{"compound": "cuprite Cu2O", "method": "HSEsol", "E_form [eV atom⁻¹]": -0.50, "observed": "formation enthalpy -168.6 kJ/mol (cuprite, 298 K)"}